Relaxed structures from a DFT study of interstitial O near the interface of Al2SiO5 on GaN(0001)

They can include metastable forms and reference structures, such as a clean host or a free molecule. Learned potentials proposed many of the starting structures, and made any amorphous part.

A periodic cell (Al30Ga75H4N75O77Si15, charge -2), relaxed in r2SCAN:
276
Lattice="11.4785 0 0 -0.4415 11.47 0 0.5053 -0.5656 23.5528" pbc="T T T"
N 10.319 7.84 0.037
N 1.072 10.096 0.013
N 9.421 10.878 0.048
N 3.634 0.908 0.076
N 2.769 3.938 0.089
N 8.11 5.546 0.062
N 0.568 1.677 0.173
Ga 8.471 0.704 0.498
Ga 7.611 3.713 0.525
Ga 5.902 9.845 0.531
Ga 5.419 1.48 0.56
Ga 10.746 2.937 0.593
Ga 4.574 4.492 0.553
Ga 1.453 5.236 0.626
Ga 9.919 5.985 0.586
Ga 6.761 6.873 0.559
Ga 3.679 7.489 0.557
Ga 0.614 8.306 0.642
Ga 8.939 9.086 0.63
Ga 2.857 10.559 0.634
Ga -0.285 11.424 0.645
Ga 2.27 2.173 0.717
N 8.495 0.675 2.494
N 5.422 1.443 2.532
N 7.619 3.736 2.511
N 4.55 4.497 2.545
N 6.756 6.812 2.547
N 3.646 7.542 2.542
N 5.868 9.869 2.527
N 10.704 2.979 2.598
N 1.46 5.277 2.585
N 9.857 6.034 2.555
N 0.596 8.316 2.578
N 8.971 9.092 2.587
N 2.787 10.607 2.581
N -0.313 11.346 2.615
N 2.351 2.194 2.663
Ga 6.745 0.172 3.171
Ga 3.672 0.921 3.225
Ga 0.553 1.69 3.191
Ga 8.939 2.463 3.157
Ga 5.864 3.23 3.17
Ga 2.792 3.992 3.2
Ga 11.165 4.751 3.198
Ga 8.073 5.524 3.151
Ga 4.992 6.279 3.157
Ga 1.908 7.043 3.229
Ga 10.291 7.815 3.196
Ga 7.189 8.591 3.171
Ga 4.114 9.325 3.176
Ga 1.021 10.104 3.228
Ga 9.386 10.883 3.191
N 6.737 0.177 5.142
N 8.94 2.465 5.131
N 5.851 3.233 5.137
N 8.068 5.527 5.127
N 4.972 6.29 5.129
N 7.181 8.591 5.138
N 4.092 9.343 5.147
N 3.651 0.924 5.184
N 0.56 1.695 5.174
N 2.768 3.995 5.169
N 11.167 4.764 5.159
N 1.889 7.059 5.183
N 10.288 7.829 5.159
N 1.011 10.115 5.185
N 9.386 10.889 5.156
Ga 11.596 -0.082 5.806
Ga 8.503 0.689 5.779
Ga 5.41 1.454 5.783
Ga 2.323 2.21 5.806
Ga 10.712 2.975 5.764
Ga 7.62 3.741 5.756
Ga 4.53 4.514 5.779
Ga 1.451 5.269 5.8
Ga 9.838 6.037 5.763
Ga 6.733 6.803 5.756
Ga 3.665 7.562 5.797
Ga 0.571 8.34 5.819
Ga 8.944 9.101 5.772
Ga 5.853 9.857 5.777
Ga 2.776 10.612 5.823
N 8.5 0.695 7.737
N 5.383 1.466 7.737
N 10.716 2.986 7.727
N 7.611 3.742 7.716
N 4.51 4.52 7.738
N 9.841 6.042 7.717
N 6.714 6.807 7.714
N 8.938 9.102 7.729
N 5.84 9.86 7.733
N 11.587 -0.08 7.778
N 2.314 2.216 7.788
N 1.448 5.279 7.758
N 3.656 7.565 7.752
N 0.572 8.363 7.78
N 2.763 10.618 7.791
Ga 6.714 0.187 8.328
Ga 8.057 5.544 8.303
Ga 3.635 0.93 8.425
Ga 0.535 1.711 8.404
Ga 8.957 2.487 8.354
Ga 5.831 3.254 8.357
Ga 2.763 4.008 8.42
Ga 11.163 4.763 8.366
Ga 4.96 6.286 8.412
Ga 1.895 7.066 8.395
Ga 10.271 7.833 8.354
Ga 7.172 8.585 8.367
Ga 4.087 9.334 8.43
Ga 9.37 10.877 8.393
Ga 0.999 10.15 8.465
N 8.062 5.559 10.232
N 6.682 0.207 10.252
N 8.969 2.51 10.315
N 5.816 3.274 10.302
N 11.172 4.77 10.328
N 1.887 7.079 10.332
N 10.276 7.832 10.292
N 7.162 8.577 10.31
N 3.614 0.925 10.403
N 0.506 1.72 10.37
N 2.745 4.016 10.404
N 4.949 6.267 10.377
N 4.087 9.313 10.383
N 9.327 10.887 10.355
N 0.98 10.193 10.473
Ga 7.606 3.793 10.827
Ga 9.82 6.055 10.837
Ga 8.427 0.72 10.861
Ga 5.39 1.472 10.916
Ga 6.725 6.796 10.92
Ga 0.55 8.353 10.925
Ga 5.856 9.882 10.938
Ga 2.27 2.216 10.97
Ga 10.711 3.02 11.032
Ga 1.437 5.326 10.986
Ga 8.919 9.068 11.02
Ga 11.492 -0.036 11.056
Ga 4.512 4.512 11.08
Ga 3.64 7.545 11.098
Ga 2.814 10.589 11.139
H 9.093 8.953 12.534
O 8.214 1.003 12.692
O 5.437 1.814 12.749
O 7.594 3.819 12.672
O 9.749 5.687 12.676
O 6.864 6.459 12.725
O 0.74 8.254 12.726
O 6.181 10.172 12.667
O 2.193 2.118 12.833
O 11.067 0.399 12.892
O 11.126 3.215 12.948
O 1.197 5.509 12.9
O 3.582 7.121 12.868
O 3.317 10.327 12.891
O 4.198 4.169 12.966
Al 7.1 2.244 13.374
Al 11.116 4.922 13.489
Al 8.161 5.411 13.484
Al 3.877 2.236 13.634
Al 0.565 1.782 13.707
Al 9.442 0.263 13.768
Al 2.285 6.594 13.845
Si 0.545 8.853 14.192
Si 6.493 10.066 14.213
O 8.203 10.165 14.298
Al 6.41 7.079 14.373
O 1.288 10.259 14.398
Si 2.855 10.765 14.377
Si 4.341 4.725 14.523
O 3.56 0.84 14.579
O 8.164 7.135 14.693
O 10.55 8.774 14.746
O 5.96 8.662 14.788
O 9.477 1.502 14.896
O 8.665 4.525 14.913
O 5.612 5.604 14.869
O 6.801 2.565 14.987
O 1.38 7.623 15.028
O 3.007 5.496 15.137
O 6.414 -0.264 15.198
O 4.09 3.227 15.195
O 10.99 5.616 15.186
Al 8.882 8.682 15.191
O 0.765 1.627 15.373
O 3.477 10.222 15.853
Si 9.617 5.065 16.033
Al 0.354 6.857 16.298
Al 9.574 1.975 16.501
Si 6.625 2.476 16.534
Al 5.049 11.065 16.669
Al 3.584 2.426 16.843
O 10.261 3.716 16.794
O 8.685 9.257 16.808
O 5.342 1.499 16.939
O 0.699 10.599 16.936
Al 0.953 0.987 17.031
O 1.897 3.397 17.054
Al 2.868 5.078 17.126
O 9.328 6.231 17.067
O 2.759 0.953 17.207
O 7.924 1.732 17.273
O 6.597 3.906 17.251
O 1.152 5.688 17.303
O 10.658 1.071 17.444
O 11.308 8.061 17.359
Al 2.511 10.673 17.383
Al 0.415 4.081 17.644
O 3.799 6.516 17.667
O 6.57 6.841 17.808
O 6.374 10.009 17.831
O 4.064 3.839 17.883
Si 0.254 9.434 18.001
Si 7.995 9.732 18.159
O 4.07 10.74 18.225
Al 8.242 6.693 18.401
Si 5.142 6.795 18.513
O 1.885 9.265 18.485
Al 5.637 3.972 18.695
O 8.883 -0.254 18.776
Al 10.637 0.214 19.044
O 0.901 0.922 19.015
Al 7.695 1.413 19.101
O 10.715 9.984 19.07
O 8.135 8.399 19.19
O 11.242 4.115 19.26
O 4.646 8.246 19.295
Al 5.306 10.154 19.291
O 8.723 5.268 19.416
Al 2.83 8.226 19.501
O 9.066 2.509 19.561
O 6.403 2.676 19.643
O 5.359 5.523 19.595
Si 9.68 4.031 19.758
O 6.671 0.131 19.879
O 2.083 6.83 20.095
Al 0.934 0.975 20.745
O 10.61 0.798 20.86
O 2.955 9.024 21.161
O 5.37 9.993 21.155
O 1.83 -0.384 21.326
O 1.427 2.545 21.327
O 4.625 2.502 21.345
O 2.386 4.658 21.345
O 9.44 7.41 21.263
O 6.39 7.479 21.27
Al 7.965 8.325 21.279
O 7.98 10.091 21.31
Si 6.272 2.761 21.433
O 10.084 3.71 21.364
O 0.341 8.589 21.41
Si 7.148 -0.397 21.472
O 7.636 1.5 21.469
Al 9.454 1.97 21.526
O 6.707 4.332 21.477
Al 5.746 5.811 21.49
O 0.219 5.938 21.463
Si 2.496 6.254 21.549
O 4.108 6.68 21.538
Al 0.437 4.155 21.565
Al 4.757 8.404 21.663
Al 3.07 3.108 21.808
Si 10.91 7.289 21.828
Si 1.546 9.599 21.822
H 4.079 0.361 22.609
H 8.604 4.972 22.594
H 9.919 10.319 22.577
N 7.156 -0.366 23.341
N 9.483 1.902 23.448
N 6.352 2.642 23.401
N 2.351 6.478 23.382
N 11.727 4.143 23.52
N 5.537 5.7 23.505
N 7.757 8.071 23.482
N 4.636 8.708 23.535

A periodic cell (Al30Ga75H4N75O77Si15, charge -1, net moment 1 μB), relaxed in r2SCAN:
276
Lattice="11.4785 0 0 -0.4415 11.47 0 0.5053 -0.5656 23.5528" pbc="T T T"
N 10.315 7.842 0.035
N 1.077 10.075 0.023
N 9.423 10.877 0.03
N 3.637 0.903 0.068
N 2.773 3.947 0.087
N 8.106 5.544 0.057
N 0.577 1.682 0.332
Ga 8.464 0.697 0.493
Ga 7.601 3.716 0.52
Ga 3.679 7.488 0.549
Ga 5.899 9.837 0.525
Ga 5.434 1.474 0.562
Ga 10.682 2.998 0.608
Ga 4.588 4.503 0.557
Ga 1.451 5.24 0.635
Ga 9.906 5.999 0.589
Ga 6.759 6.874 0.559
Ga 0.614 8.28 0.647
Ga 8.926 9.078 0.628
Ga 2.866 10.548 0.636
Ga 2.369 2.202 0.749
Ga -0.292 11.333 0.652
N 8.497 0.672 2.484
N 5.422 1.442 2.529
N 7.625 3.732 2.503
N 4.551 4.496 2.542
N 6.757 6.809 2.545
N 3.645 7.541 2.534
N 5.866 9.867 2.521
N 10.715 2.967 2.582
N 1.462 5.275 2.584
N 9.857 6.03 2.553
N 0.595 8.314 2.577
N 8.975 9.094 2.582
N 2.79 10.608 2.577
N -0.308 11.359 2.597
N 2.349 2.192 2.665
Ga 6.744 0.166 3.172
Ga 3.682 0.911 3.237
Ga 0.559 1.689 3.231
Ga 8.933 2.455 3.159
Ga 5.867 3.229 3.173
Ga 2.798 4.003 3.215
Ga 11.168 4.756 3.203
Ga 8.072 5.523 3.155
Ga 4.994 6.282 3.16
Ga 1.912 7.044 3.234
Ga 10.29 7.814 3.202
Ga 7.189 8.59 3.17
Ga 4.117 9.321 3.18
Ga 1.029 10.099 3.23
Ga 9.38 10.882 3.193
N 6.739 0.177 5.136
N 8.946 2.463 5.122
N 5.854 3.232 5.133
N 8.07 5.525 5.123
N 4.972 6.289 5.126
N 7.182 8.591 5.132
N 4.091 9.342 5.144
N 9.391 10.889 5.148
N 3.651 0.924 5.183
N 0.563 1.694 5.181
N 2.77 3.993 5.169
N 11.168 4.758 5.153
N 1.89 7.057 5.181
N 10.289 7.827 5.157
N 1.01 10.116 5.177
Ga 11.597 -0.088 5.818
Ga 8.505 0.687 5.78
Ga 5.415 1.453 5.787
Ga 2.33 2.211 5.821
Ga 10.711 2.976 5.777
Ga 7.622 3.74 5.759
Ga 4.535 4.515 5.785
Ga 1.451 5.269 5.806
Ga 9.838 6.035 5.766
Ga 6.734 6.803 5.758
Ga 3.666 7.561 5.802
Ga 0.571 8.338 5.822
Ga 8.944 9.098 5.774
Ga 5.855 9.856 5.779
Ga 2.777 10.609 5.828
N 8.503 0.695 7.732
N 5.385 1.465 7.734
N 10.717 2.986 7.728
N 7.613 3.74 7.713
N 4.511 4.519 7.736
N 9.843 6.04 7.714
N 6.716 6.806 7.711
N 8.94 9.102 7.725
N 5.841 9.86 7.73
N 11.588 -0.081 7.779
N 2.316 2.215 7.79
N 1.449 5.277 7.756
N 3.657 7.564 7.75
N 0.574 8.363 7.777
N 2.763 10.617 7.789
Ga 6.715 0.185 8.33
Ga 8.058 5.543 8.304
Ga 3.638 0.928 8.429
Ga 0.536 1.71 8.41
Ga 8.957 2.485 8.358
Ga 5.833 3.254 8.359
Ga 2.765 4.009 8.425
Ga 11.164 4.764 8.372
Ga 4.962 6.285 8.414
Ga 1.896 7.066 8.398
Ga 10.272 7.833 8.356
Ga 7.173 8.584 8.368
Ga 4.089 9.333 8.431
Ga 9.37 10.876 8.397
Ga 1.001 10.148 8.47
N 8.064 5.559 10.23
N 6.684 0.207 10.251
N 8.969 2.509 10.314
N 5.817 3.274 10.3
N 11.174 4.77 10.329
N 1.888 7.078 10.333
N 10.277 7.831 10.29
N 7.163 8.577 10.309
N 3.615 0.923 10.401
N 0.507 1.719 10.37
N 2.747 4.016 10.403
N 4.95 6.266 10.376
N 4.088 9.312 10.38
N 9.327 10.886 10.354
N 0.981 10.191 10.471
Ga 7.607 3.794 10.828
Ga 9.82 6.055 10.839
Ga 8.428 0.719 10.864
Ga 5.392 1.471 10.915
Ga 6.725 6.795 10.919
Ga 0.55 8.351 10.927
Ga 5.857 9.881 10.939
Ga 2.272 2.216 10.967
Ga 10.711 3.02 11.031
Ga 1.439 5.325 10.989
Ga 8.919 9.067 11.02
Ga 11.492 -0.038 11.056
Ga 4.514 4.513 11.082
Ga 3.642 7.545 11.101
Ga 2.815 10.587 11.136
H 9.096 8.952 12.534
O 8.216 1.003 12.694
O 5.438 1.816 12.746
O 7.595 3.82 12.671
O 9.749 5.688 12.676
O 6.86 6.455 12.722
O 0.74 8.249 12.727
O 6.184 10.173 12.666
O 2.194 2.117 12.829
O 11.068 0.398 12.889
O 11.125 3.215 12.943
O 1.2 5.506 12.902
O 3.586 7.117 12.871
O 3.317 10.318 12.886
O 4.196 4.17 12.967
Al 7.1 2.245 13.369
Al 11.116 4.921 13.487
Al 8.162 5.412 13.486
Al 3.877 2.237 13.629
Al 0.566 1.784 13.695
Al 9.444 0.26 13.766
Al 2.286 6.595 13.846
Si 0.546 8.852 14.192
Si 6.496 10.066 14.213
O 8.207 10.161 14.3
Al 6.406 7.077 14.366
O 1.286 10.26 14.396
Si 2.854 10.763 14.368
Si 4.341 4.726 14.523
O 3.564 0.836 14.571
O 8.162 7.124 14.688
O 5.965 8.662 14.79
O 10.553 8.765 14.754
O 9.485 1.493 14.901
O 8.672 4.516 14.911
O 5.61 5.604 14.873
O 6.802 2.569 14.982
O 1.383 7.626 15.031
O 3.008 5.498 15.147
O 6.419 -0.261 15.197
O 4.088 3.227 15.193
O 10.992 5.615 15.186
Al 8.88 8.672 15.183
O 0.764 1.641 15.361
O 3.476 10.222 15.847
Si 9.619 5.069 16.029
Al 0.349 6.861 16.294
Al 9.582 1.988 16.496
Si 6.629 2.483 16.527
Al 5.48 -0.396 16.655
Al 3.587 2.435 16.837
O 10.259 3.727 16.811
O 8.68 9.232 16.809
O 5.347 1.507 16.94
O 0.691 10.608 16.928
Al 0.962 1 17.005
O 1.894 3.395 17.069
Al 2.863 5.089 17.12
O 9.325 6.237 17.059
O 2.764 0.957 17.189
O 7.931 1.74 17.267
O 6.607 3.912 17.251
O 1.144 5.691 17.308
O 11.305 8.06 17.364
Al 2.508 10.676 17.369
O 10.675 1.107 17.458
Al 0.414 4.085 17.653
O 3.777 6.536 17.694
O 6.561 6.847 17.815
O 6.369 10.004 17.831
O 4.067 3.855 17.871
Si 0.252 9.438 17.99
Si 7.987 9.731 18.146
O 4.065 10.747 18.218
Al 8.238 6.691 18.385
Si 5.135 6.8 18.522
O 1.882 9.274 18.476
Al 5.637 3.978 18.685
O 8.887 -0.256 18.756
Al 10.636 0.21 19.025
O 0.933 0.905 19.006
Al 7.687 1.417 19.079
O 10.725 9.988 19.074
O 8.13 8.4 19.195
O 11.257 4.094 19.287
O 4.643 8.251 19.319
Al 5.3 10.165 19.284
O 8.733 5.272 19.41
Al 2.822 8.224 19.482
O 9.052 2.512 19.576
O 6.393 2.676 19.641
O 5.356 5.523 19.598
Si 9.679 4.033 19.759
O 6.678 0.135 19.87
O 2.067 6.84 20.099
Al 0.926 0.973 20.709
O 10.61 0.81 20.843
O 2.932 9.062 21.139
Al 7.966 8.332 21.203
O 5.367 10.004 21.152
O 4.616 2.486 21.349
O 2.353 4.632 21.317
O 9.435 7.407 21.261
O 6.387 7.482 21.263
O 7.982 10.097 21.302
Si 6.266 2.757 21.423
O 10.075 3.715 21.371
O 0.325 8.601 21.414
Si 7.148 -0.393 21.463
O 1.754 -0.34 21.474
O 7.624 1.497 21.478
Al 9.437 1.973 21.502
O 1.408 2.479 21.459
O 6.698 4.327 21.478
Al 5.744 5.812 21.483
O 0.223 5.944 21.472
Si 2.478 6.238 21.538
O 4.093 6.673 21.533
Al 0.42 4.157 21.564
Al 4.754 8.405 21.636
Al 3.071 3.106 21.812
Si 10.902 7.293 21.826
Si 1.532 9.6 21.831
H 4.09 0.365 22.602
H 8.601 4.974 22.589
H 9.913 10.307 22.559
N 7.159 -0.371 23.337
N 9.482 1.896 23.433
N 6.346 2.64 23.402
N 2.349 6.46 23.376
N 11.722 4.151 23.521
N 5.536 5.703 23.497
N 7.751 8.066 23.489
N 4.631 8.706 23.516

A periodic cell (Al30Ga75H4N75O77Si15, charge +1, net moment 1 μB), relaxed in HSE06:
276
Lattice="11.4785 0 0 -0.4415 11.47 0 0.5053 -0.5656 23.5528" pbc="T T T"
N 3.595 0.903 0.036
N 4.98 6.261 -0.001
N 0.991 10.109 0.037
N 0.488 1.629 0.061
N 2.716 3.936 0.101
N 8.086 5.519 0.085
N 10.278 7.812 0.06
N 7.233 8.581 0.106
N 9.383 10.839 0.095
Ga 8.459 0.675 0.548
Ga 5.39 1.474 0.51
Ga 7.585 3.706 0.577
Ga 4.529 4.484 0.587
Ga 1.433 5.266 0.647
Ga 9.884 5.976 0.625
Ga 3.649 7.518 0.567
Ga 5.842 9.817 0.601
Ga 2.812 10.537 0.604
Ga 2.256 2.167 0.704
Ga 10.713 2.963 0.682
Ga 6.708 6.789 0.663
Ga 0.578 8.308 0.656
Ga 8.952 9.052 0.748
Ga -0.328 11.352 0.729
N 8.473 0.663 2.509
N 5.403 1.432 2.485
N 7.606 3.721 2.532
N 3.624 7.546 2.544
N 5.848 9.868 2.55
N 2.3 2.175 2.623
N 10.702 2.957 2.613
N 4.523 4.479 2.553
N 1.438 5.278 2.588
N 9.834 6.019 2.577
N 6.731 6.79 2.603
N 0.567 8.315 2.586
N 2.761 10.603 2.56
N -0.34 11.362 2.641
N 8.956 9.081 2.655
Ga 6.716 0.174 3.193
Ga 3.651 0.91 3.208
Ga 8.919 2.449 3.191
Ga 5.84 3.212 3.179
Ga 2.762 3.98 3.202
Ga 11.153 4.75 3.225
Ga 8.056 5.507 3.199
Ga 4.951 6.269 3.186
Ga 1.889 7.048 3.238
Ga 10.283 7.797 3.243
Ga 7.162 8.579 3.219
Ga 4.08 9.327 3.194
Ga 1.008 10.098 3.243
Ga 9.36 10.879 3.243
Ga 0.541 1.68 3.268
N 6.724 0.178 5.145
N 8.93 2.456 5.14
N 5.839 3.223 5.132
N 8.055 5.517 5.149
N 4.95 6.283 5.138
N 3.639 0.926 5.162
N 0.547 1.688 5.206
N 2.752 3.982 5.155
N 11.151 4.752 5.165
N 1.876 7.057 5.178
N 10.276 7.824 5.183
N 7.16 8.591 5.163
N 4.076 9.346 5.151
N 0.995 10.116 5.186
N 9.371 10.888 5.18
Ga 11.58 -0.096 5.837
Ga 8.486 0.685 5.806
Ga 5.397 1.45 5.792
Ga 2.32 2.205 5.819
Ga 10.693 2.97 5.793
Ga 7.604 3.73 5.772
Ga 4.515 4.503 5.779
Ga 1.441 5.266 5.792
Ga 9.826 6.032 5.779
Ga 6.713 6.797 5.767
Ga 3.647 7.563 5.801
Ga 0.565 8.338 5.827
Ga 8.93 9.097 5.795
Ga 5.833 9.864 5.798
Ga 2.76 10.616 5.826
N 5.388 1.464 7.737
N 10.698 2.978 7.739
N 7.603 3.735 7.722
N 4.505 4.514 7.729
N 1.443 5.279 7.734
N 9.836 6.046 7.717
N 6.707 6.806 7.712
N 3.646 7.568 7.745
N 8.931 9.109 7.741
N 5.829 9.877 7.75
N 11.57 -0.09 7.798
N 8.495 0.694 7.753
N 2.311 2.211 7.787
N 0.577 8.365 7.776
N 2.752 10.623 7.788
Ga 11.161 4.764 8.34
Ga 8.051 5.54 8.291
Ga 10.277 7.843 8.339
Ga 6.719 0.2 8.362
Ga 3.645 0.93 8.414
Ga 0.528 1.702 8.393
Ga 8.938 2.479 8.378
Ga 5.824 3.253 8.362
Ga 2.752 4.015 8.397
Ga 4.95 6.286 8.389
Ga 1.889 7.059 8.388
Ga 7.161 8.588 8.354
Ga 4.073 9.335 8.424
Ga 9.351 10.879 8.426
Ga 0.994 10.147 8.468
N 8.071 5.564 10.213
N 6.712 0.237 10.295
N 8.947 2.507 10.343
N 5.815 3.279 10.309
N 11.17 4.771 10.282
N 4.948 6.271 10.346
N 1.888 7.061 10.323
N 10.305 7.854 10.268
N 7.155 8.586 10.29
N 3.644 0.934 10.384
N 0.507 1.708 10.358
N 2.732 4.027 10.37
N 4.074 9.314 10.378
N 9.309 10.888 10.404
N 0.981 10.194 10.482
Ga 7.598 3.816 10.837
Ga 9.841 6.075 10.774
Ga 5.407 1.487 10.943
Ga 2.29 2.222 10.882
Ga 6.725 6.799 10.866
Ga 0.576 8.345 10.917
Ga 5.851 9.888 10.897
Ga 11.484 -0.042 11.045
Ga 8.442 0.736 10.98
Ga 10.706 3.03 10.959
Ga 4.497 4.525 11.026
Ga 1.41 5.313 10.987
Ga 8.915 9.046 10.995
Ga 3.64 7.531 11.076
Ga 2.817 10.609 11.103
H 9.066 8.759 12.496
O 9.814 5.813 12.604
O 6.072 10.239 12.628
O 2.244 2.115 12.747
O 7.564 3.888 12.693
O 6.886 6.481 12.664
O 0.945 8.239 12.729
O 5.469 1.854 12.808
O 11.126 3.2 12.846
O 3.583 7.073 12.85
O 11.071 0.411 12.912
O 8.332 1.11 12.868
O 4.166 4.191 12.909
O 1.119 5.486 12.899
O 3.318 10.49 12.878
Al 7.114 2.32 13.424
Al 8.253 5.484 13.418
Al 0.615 1.823 13.488
Al 11.01 4.864 13.515
Al 3.874 2.292 13.592
Al 2.179 6.662 13.741
Al 9.507 0.23 13.919
Si 6.49 10.081 14.13
O 8.182 10.109 14.104
Si 0.586 8.882 14.154
Al 6.401 7.059 14.278
Si 4.302 4.801 14.431
O 1.304 10.307 14.396
Si 2.863 10.86 14.355
O 9.239 4.423 14.533
O 8.178 6.996 14.634
O 10.55 8.816 14.569
O 3.474 0.952 14.651
O 6.046 8.656 14.733
O 5.596 5.62 14.825
Al 8.87 8.615 14.905
O 1.349 7.664 15.037
O 6.45 -0.237 15.129
O 7.124 2.598 15.094
O 4.108 3.3 15.132
O 2.992 5.561 15.101
O 0.758 1.739 15.171
O 11.287 5.404 15.37
O 9.697 0.758 15.526
O 3.518 10.314 15.821
Si 9.861 4.723 15.957
Al 0.404 6.835 16.317
Al 1.037 0.754 16.495
O 8.654 9.226 16.514
Al 5.524 -0.28 16.593
Si 6.637 2.522 16.579
Al 3.553 2.428 16.709
O 10.195 3.313 16.736
O 5.275 1.589 16.81
O 1.857 3.524 16.871
O 9.317 5.84 16.918
O 0.75 10.519 16.851
Al 9.494 1.525 17.022
Al 2.862 5.068 16.966
O 2.65 0.961 17.247
O 6.594 3.96 17.291
O 11.19 8.061 17.314
O 1.548 6.181 17.449
Al 2.61 10.624 17.382
O 7.731 1.664 17.484
Al 0.331 3.194 17.595
Si 8.055 10.029 17.688
O 6.455 10.297 17.688
O 11.388 1.374 17.842
O 4.003 3.871 17.787
O 3.898 6.613 17.756
O 6.673 6.785 17.818
Si 0.336 9.368 17.937
O 9.325 -0.122 18.204
Al 8.224 6.124 18.206
O 1.972 9.038 18.233
O 4.157 10.832 18.198
Al 2.419 7.324 18.53
Si 5.29 6.897 18.605
Al 5.52 4.041 18.666
O 8.921 7.859 18.74
O 8.037 8.791 18.947
O 11.351 4.031 19.041
O 11.074 10.146 19.107
Al 10.762 0.224 19.218
Al 5.386 10.114 19.218
O 9.301 2.329 19.251
O 4.959 8.338 19.286
Al 7.589 1.693 19.368
O 8.757 4.963 19.375
Si 9.856 3.852 19.622
O 5.377 5.565 19.603
O 6.249 2.785 19.658
O 7.093 0.054 19.975
O 2.045 6.912 20.117
O 10.718 0.832 20.93
O 5.321 10.035 21.091
O 10.218 3.597 21.232
O 1.729 -0.441 21.263
O 7.762 1.993 21.294
O 1.466 2.528 21.32
O 9.353 7.337 21.302
O 4.647 2.655 21.404
O 2.323 4.711 21.36
O 11.614 5.919 21.44
O 6.353 7.491 21.368
O 0.241 8.575 21.445
O 2.928 8.994 21.379
O 8.02 9.822 21.375
Si 6.291 2.929 21.512
O 6.73 4.473 21.519
Si 2.48 6.331 21.543
O 4.086 6.666 21.517
Si 6.741 10.774 21.498
Al 0.482 4.185 21.63
Al 5.695 5.858 21.568
Al 4.616 8.436 21.567
Al 9.495 2.012 21.658
Al 0.878 0.947 21.761
Al 3.078 3.189 21.812
Al 7.907 8.124 21.8
Si 1.511 9.537 21.817
Si 10.846 7.261 21.851
H 4.053 0.335 22.571
H 8.527 4.965 22.619
H 9.889 10.204 22.631
N 7.181 -0.361 23.265
N 6.347 2.658 23.403
N 2.318 6.499 23.376
N 9.48 1.881 23.506
N 11.701 4.13 23.542
N 4.632 8.722 23.514
